Simulation summary

P-doped ZnTe (10^17.9 cm⁻³) grown at 750 °C with an anion share of 0.55 was studied in our DFT code (r2SCAN) (remark: an upper limit), where its log10 of the compensating charge density in cm⁻³ equals 12. Cs1 H3 Sr1 [Pm-3m, #221] was studied in DFT (r2SCAN), where its crystallographic density D_x equals 3.23 g/cm3, its E_compound − E_competing phases equals 23 meV per atom and its cohesive energy per atom equals 2.38 eV atom⁻¹. Within r2SCAN+rVV10, Au1 Co1 Sn2 [P-3m1, #164] is found to have a V/N of 19.0 Å^3/atom. the rock-salt GdP(100) surface was studied in RPBE, where its H adsorption energy (RPBE) equals 0.45 eV, its DFT-RPBE CH3 adsorption energy equals 1.44 eV and its RPBE adsorption energy difference ΔE_H − ΔE_CH3 equals -0.99 eV. Within DFT (r2SCAN), alpha-Ti3AlC2 is found to have a ΔH_f of -0.88 eV atom⁻¹. Within our DFT code (PBEsol), SiO2: α-quartz with 2 F and 2 H added, and 1 O removed, in charge state +2, structure 9a6778 is found to have an energy change from the start of -0.92 eV. Br1 O2 Pb2 Tl1 [P21/m, #11] was studied in HSE06+D3, where its total magnetic moment per atom equals 0.00 μB/atom. Within DFT (r2SCAN), CsCl-type RhBe is found to have a ΔH_f of -0.63 eV atom⁻¹. GaP–35% GaAs solid solution with 10^19.25 cm⁻³ Zn doping, grown at 1000 °C (anion share 0.45) was studied in VASP (PBEsol with hybrid band edges), where its log10 hole carrier concentration (cm-3) equals 19.25, its log10 of the compensating charge density in cm⁻³ equals 17.05 and its supersaturation Δμ equals -0.290 eV. the Ag1 S4 Sc1 Ti1(001) surface [Imma, #74] was studied in r2SCAN+rVV10, where its surface energy γ equals 0.75 J/m². Si: the Si(001) surface with 3 N and 2 H added, structure 66cdfc was studied in DFT (r2SCAN), where its energy change from the start equals -2.86 eV. F1 O3 Te1 Y1 [P21/m, #11] was studied in r2SCAN+rVV10, where its total magnetic moment per atom equals 0.00 μB/atom.